NiPtCu2Fe4 (Amm2) was studied in DFT-r2SCAN, where its average nearest-neighbor distance around Cu (CN = 12) equals 2.590 Å.
A neutral Sb vacancy in a sheet of SbP (under +4.5% of biaxial strain in its plane, 32-atom cell) was studied in DFT-PBE (remark: doubtful), where its work function φ equals 4.23 eV.
Within rev-vdW-DF2, I substituting for Te (next to 6 Ge) in Sc2Ge2Te5 (P-3m1) (1 in 20) is found to have an energy of substitution of 0.60 eV.
The (110) surface of ZnMg3O4 (P4/mmm) (8.5 Å slab) was studied in DFT-PBEsol, where its surface formation energy equals 0.94 J/m2.
Within DFT (LDA), ZnV3Zr2 (R-3m) is found to have a density of states within about 0.4 eV of the Fermi energy of 1.474 states/eV per atom.
AlSc2N3 (Immm) (biaxial ε∥ = -1.5% in (001) ∥ {110}_cubic) was studied in HSEsol, where its calculated largest energy gap near the Fermi level equals 1.381 eV and its calculated energy separation between the highest filled and lowest empty states equals 1.381 eV.
Within PET-OMAD-S (machine-learned potential), a neutral Sc self-interstitial (Sc_i) in ScBa6Na (P-6m2) (24-atom supercell, referenced to the pure elements) is found to have a formation energy of 1.40 eV.
The (0001) surface of 4H-Ge (H-terminated 6.7 Å slab) was studied in HSEsol, where its calculated band-gap energy equals 1.24 eV.
Within PW91, IrMo2RuSi8 (Cmmm) is found to have a calculated band-gap energy of 0.00 eV.
A neutral Pt-on-Si antisite in Pt4GeSi (C2/m) (24-atom cell) was studied in vdW-DF-C09, where its density of states within about 0.4 eV of the Fermi energy equals 0.382 states/eV per atom.
The (001) surface of Al4SiO8 (C2/m) (7.4 Å film) was studied in DFT (LDA), where its valence band maximum below the vacuum level equals 6.95 eV.
Within RPBE, SnRuSr2O6 (I4/m) is found to have a density of states within about 0.4 eV of the Fermi energy of 0.316 states/eV per atom, a spin polarization near EF of -88.32 % and a maximum local spin moment of 1.091 μ_B.
CsRb2Ga9 (I-4m2) was studied in DFT-PBE, where its average volume per atom equals 26.7 Å³ per atom.
Within PBEsol+D3(BJ), the (110) surface of CdAg2Li (Fm-3m) (4.6 Å slab) is found to have a calculated band-gap energy of 0.00 eV.
SrZn2Sb2 (P-3m1) was studied in DFT-r2SCAN (remark: doubtful: it includes the strain energy of another functional's geometry), where its enthalpy of formation equals -0.60 eV per atom.
Sn4PbSe5 (I4/mmm) was studied in r²SCAN+rVV10, where its calculated band-gap energy equals 0.00 eV.
Within rigid-ion Morse (force field), the (110) surface of tetragonal rutile SnO2 (13.5 Å slab) is found to have a surface formation energy of 1.90 J/m2.
Within PBE+D3(BJ), Te substituting for I in SbSeI (Pnma) (12.5% Te) is found to have a total spin magnetic moment of the cell of 1 μ_B and a maximum local spin moment of 0.310 μ_B.
Within DFT-PBE, the (0001) surface of alpha-quartz GeO2 (P3221) (9.6 Å film) is found to have an E_vac − E_CBM of 4.81 eV.
Within DFT (LDA), the (11-20) surface of Hg2AsI (R3m) (4.4 Å film) is found to have an E_vac − E_CBM of 3.82 eV.
Within GLLB-SC, CdZnTe2 (R3m) is found to have a calculated minimum direct band gap of 1.429 eV.
Within PBE+D3(BJ), a neutral In vacancy (next to 2 As and 2 P) in In4PAs2Sb (Pmm2) (32-atom cell, from the pure elements) (remark: doubtful: it includes the strain energy of another functional's geometry) is found to have a formation energy of 3.38 eV.
Within PBEsol+D3(BJ), a sheet of gamma-InSe (R3m) (1 layer) is found to have a valence band maximum below the vacuum level of 5.82 eV.
Within DFT-r2SCAN, the (010) surface of Na2Ag3Cl5 (C2/m) (5.9 Å film) is found to have a valence band maximum below the vacuum level of 5.56 eV.
Within WC, NbVTa2O10 (Amm2) is found to have a CBM effective mass of 1.13 m_0.
Within SevenNet-l3i5 (machine-learned potential), the (111) surface of CoSr2H6 (Fm-3m) (8.6 Å slab) is found to have a surface formation energy of 0.35 J/m2.
Within HSE06@PBE, NbTa6SbN8O8 (P1) is found to have a calculated band-gap energy of 3.40 eV.
Within MACE-MPA-0 (machine-learned potential), La4Zn8C4As3P (I4mm) is found to have an isotropic shear modulus μ (Hill approximation) of 31.07 GPa, an E_VRH of 82.91 GPa, a highest phonon frequency at q = 0 for the cell used in the calculation of 415.6 cm-1 and a mixing energy relative to Zn2LaCP and Zn2LaCAs in the P4mm structure of -0.786 meV atom⁻¹.
Within optB86b-vdW, Bi substituting for Ge (6-fold site) in HfGe2 (Cmcm) (12.5% Bi) is found to have a density of states within about 0.4 eV of the Fermi energy of 0.376 states/eV per atom.
WNbS4 (Pmma) was studied in PBE+D3(BJ), where its unit-cell parameter a equals 11.96 Å, its lattice parameter b equals 3.230 Å and its length of lattice vector c equals 5.608 Å.
TiHfO4 (P21/m) was studied in DFT-PBE, where its unit-cell parameter a equals 6.095 Å, its lattice parameter b equals 3.637 Å, its length of lattice vector c equals 6.922 Å, its theoretical density equals 6.766 g/cm³, its mean distance to the closest neighbouring atom equals 1.911 Å and its conventional unit-cell parameter β equals 111.8 degrees. In experiments on TiHfO4 (Pbcn), the density is 7.21 g/cm³.
The neutral Si vacancy (V_Si) in TiGeSi2O8 (Immm) (36-atom supercell, referenced to the pure elements) was studied in DFT-r2SCAN, where its formation energy equals 14.57 eV.